First-principles data

According to r²SCAN, NiPd2Fe (space group P4/mmm) has a calculated electronic band gap of 0.0 eV. According to r²SCAN, the MgLaAu2Zn2 (11-20) surface (space group P-3m1) (4.5 Å thin film) has an avg. NN distance rNN of 2.749 angstrom, a film thickness t from the outermost nuclear positions of 2.627 angstrom and a minimum distance between any two atoms of 2.647 angstrom. According to HSE06, the Au4CuGa (010) surface (space group Cmmm) (21.7 Å thin film) (remark: doubtful) has a density of electronic states g(E) within roughly 0.2 eV on either side of the Fermi level of 0.206 states/eV per atom. At the PBEsol level, lead iron tantalate (space group I4/m) (remark: not the ground state; without LO-TO splitting) shows an ω_max(Γ) of 787 cm⁻¹. According to PBEsol, a substitutional germanium impurity at the aluminum site (next to 6 Al, 2 Cu, 1 Mo and 3 W) in W3MoCu2Al10 (space group P4/mmm) (substitution level 1/20) has a substitution energy E_sub of 0.5 eV. At the r²SCAN level, Nb3Cr (space group C2/m) shows a Debye temperature ΘD from the average sound velocity of 282.8 K. At the HSE06 level, a substitutional magnesium impurity at the germanium site in tetragonal copper cadmium germanium selenide (substitution level 1/5) (remark: doubtful: it includes the strain energy of another functional's geometry) shows a substitution energy E_sub of -0.1 eV. Experiment gives RuO2 (tetragonal, P42/mnm) a formation enthalpy of -306 kJ/mol (298 K). According to vdW-DF-cx, ruthenium(IV) oxide (space group C2/m) (remark: doubtful: it includes the strain energy of another functional's geometry) has a formation energy from the elements of -1.1 eV/atom. According to r²SCAN, a substitutional gold impurity at the titanium site in dititanium carbide (space group I4_1/amd) (substitution level 1/16) has a substitution energy E_sub of 2.7 eV. According to HSE06, a thin film exposing the (100) face of In8Al (around 10 angstroms thick, outermost indium swapped out for lead) (remark: doubtful) has a density of electronic states g(E) within roughly 0.2 eV on either side of the Fermi level of 0.424 states/eV per atom. At the PBEsol level, neutral scandium on the magnesium site (next to 4 Mg and 4 Zn) in Mg2ScZn (space group F-43m) (32-atom supercell, referenced to the pure elements) shows an E_form of -0.1 eV. According to r²SCAN, the Li4UO5 (110) surface (space group I4/m) (18.9 Å thin film) has an electron affinity (EA) of 3.4 eV. At the PBEsol level, NiVO4 (space group C2/c) shows a shear modulus (VRH average) of 48.89 GPa, an E_Hill of 125.2 GPa, a largest atomic spin magnetic moment of 0.727 Bohr magnetons, a Poisson's ratio (Voigt–Reuss–Hill average) of 0.281, a longitudinal sound speed in the polycrystalline material of 6.039 km s⁻¹ and a shear sound speed (polycrystalline) of 3.335 km s⁻¹. At the r²SCAN level, YMnGe (space group P4/nmm) shows a net spin moment of 1.2 μ_B/atom. At the r²SCAN level, the (100) surface of Pd2NiF8 (space group C2/m) (13.4 Å film) (remark: not the ground state; doubtful) shows a net spin moment of 0.2 μ_B/atom. At the r²SCAN level, neutral cobalt on the zirconium site in Zr2CoNi3Si4 (space group P-4m2) (40-atom supercell, referenced to the pure elements) (remark: doubtful) shows an E_form of 4.1 eV. According to HSE06, WMoSi4C6 (space group P3m1) has a density of electronic states g(E) within roughly 0.4 eV on either side of the Fermi level of 0.213 states/eV per atom. At the PBEsol level, Pb2SnSTe2 (space group P3m1) shows a shear modulus (VRH average) of 27.97 GPa, an E_Hill of 70.54 GPa, a C11 of 83.84 GPa, a C12 of 26.96 GPa and a C13 of 37.91 GPa. According to HSE12s, NbMo3 (space group Fm-3m) has a density of electronic states g(E) within roughly 0.2 eV on either side of the Fermi level of 0.451 states/eV per atom and a Fermi velocity averaged over the Fermi surface of 8.022 10⁵ m/s. According to LDA, the TiCuAl (11-20) surface (space group P-6m2) (8.4 Å thin film) has a density of electronic states g(E) within roughly 0.2 eV on either side of the Fermi level of 1.067 states/eV per atom. According to PET-OMat-S (machine-learned potential), Y2PtIn (space group P4/mmm) has an incompressibility of 79 GPa. According to AM05, a neutral As-on-P antisite (next to 4 In) in In5GaP2As4 (space group P3m1) (36-atom cell, from the pure elements) (remark: doubtful: it includes the strain energy of another functional's geometry) has an E_form of 0.0 eV. According to r2SCAN+D3(BJ)-ATM+SOC, the Ba2AuP (110) surface (space group Fm-3m) (13.8 Å thin film) has a surface energy of 0.7 J m-2. According to AM05, a substitutional lead impurity at the aluminum site (next to 6 Al, 2 Fe and 4 La) in LaFeAl4 (space group Pmma) (substitution level 1/16) has a density of electronic states g(E) within roughly 0.4 eV on either side of the Fermi level of 0.526 states/eV per atom. According to r2SCAN+D3(BJ), the (110) surface of Mg4La2PtAg (space group Amm2) (9.7 Å film) has a density of electronic states g(E) within roughly 0.2 eV on either side of the Fermi level of 0.708 states/eV per atom. According to PBEsol+D3, a substitutional tin impurity at the aluminum site in Mg2Al2Se5 (space group P-3m1) (substitution level 1/8) (remark: doubtful: the moment doesn't fit the electron count, so bands are partly filled on this k-mesh) has a total magnetic moment per cell of 0.556 Bohr magnetons and a largest atomic spin magnetic moment of 0.095 Bohr magnetons. At the r²SCAN level, Zr substituting for Ti in Ti3InN (space group Pm-3m) (4.17% Zr) shows a change in cell volume per atom of 1.420 %. According to PBEsol, K4Bi3SbS4Se4 (space group Cm) has an effective mass of electrons of 0.21 m_e. At the r²SCAN level, a neutral scandium vacancy (7-fold site) in Sc2SiS (space group Cmcm) (32-atom supercell, referenced to the pure elements) shows an E_form of 2.9 eV. At the HSE06 level, a thin film exposing the (10-10) face of Ti2ZnN (around 13 angstroms thick, outermost titanium swapped out for hafnium) shows a calculated electronic band gap of 0.0 eV. According to PBEsol, a neutral titanium vacancy in magnesium metatitanate (space group P-1) (calculated in a cell of 30 atoms) (remark: doubtful) has a largest atomic spin magnetic moment of 1.098 Bohr magnetons. At the HSE06 level, a substitutional gold impurity at the platinum site in MoPtNi2 (space group Pnma) (substitution level 1/8) shows a density of electronic states g(E) within roughly 0.4 eV on either side of the Fermi level of 0.511 states/eV per atom.